With DFT-LDA, we obtain for gallium incorporated on the indium sublattice (site 4 of 4) in In2SiO5 (P-1) (1 in 8) (remark: doubtful: it includes the strain energy of another functional's geometry) a ΔE_sub of -0.7 eV.

With rev-vdW-DF2, we obtain for Ga5BN6 (P-62m) a bulk modulus of 95 GPa.

With r2SCAN+D3(BJ), we obtain for a (110)-oriented surface of Hf5Zn (P4/mmm) (4.4 Å film) a workfunction of 4.2 eV.

Calculations on iridium incorporated on the iron sublattice in L12 FePd3 (1 in 8) with r2SCAN meta-GGA yield a ΔE_sub of 1.3 eV.

With r2SCAN meta-GGA, we obtain for a (101)-oriented surface of V8Sn (I4/mmm) (8.6 Å film) a specific surface energy of 2.4 J m⁻².

Calculations on a (100)-oriented surface of Rb2NbO3F (I4mm) (6.0 Å film) with HSE06 hybrid DFT yield an ionisation energy of 5.0 eV.

Calculations on a (010)-oriented surface of Sr2Ir2CuSi3 (Amm2) (8.4 Å film) with HSE06 hybrid DFT (remark: doubtful: it includes the strain energy of another functional's geometry) yield a specific surface energy of 1.3 J m⁻².

With vdW-DF2, we obtain for C substituting for Si in thortveitite (Sc2Si2O7) (C2/m) (1 in 6) a ΔE_sub of 6.6 eV.

Calculations on BaCdOS (P63mc) with HSE06 hybrid DFT yield a calculated band gap Eg of 3.1 eV.

Calculations on a (100)-oriented surface of HgZnSeTe (Pmn21) (8.5 Å film) with GGA-PBEsol yield a specific surface energy of 0.2 J m⁻².

Calculations on indium incorporated on the gallium sublattice (site 2 of 4) in Ga7NAs6 (I-4m2) (1 in 14) with r2SCAN meta-GGA yield a lattice parameter a of 3.925 Å, a c lattice constant of 38.48 Å, an average bond length at the dopant site (4 nearest neighbors) of 2.574 Å and a volume change per atom of 1.727 %.

With MS-B86bl, we obtain for silver incorporated on the zinc sublattice in ZnSbI (C2/c) (1 in 10) (remark: doubtful: it includes the strain energy of another functional's geometry) a ΔE_sub of 0.5 eV.

Calculations on the neutral scandium vacancy (8-fold site) in Sc4Pd2AgIn (R-3m) (32-atom cell, from the pure elements) with GGA-PBEsol yield a defect formation energy of 1.8 eV.

Calculations on the (110) surface of In2GeTe (I-42d) (6.8 Å film) with r2SCAN meta-GGA yield a conduction band minimum below the vacuum level of 4.2 eV.

In the lab, AlSb (F-43m) shows an ionisation energy of 5.2 eV. With GGA-PBEsol, we obtain for a (001)-oriented surface of AlSb (P42/mnm) (10.9 Å film) an ionisation energy of 4.8 eV.

With r2SCAN+SOC, we obtain for a neutral Ti-on-Hf antisite in HfWTi3C5 (R3m) (40-atom cell, from the pure elements) (remark: doubtful: it includes the strain energy of another functional's geometry) a defect formation energy of 0.0 eV.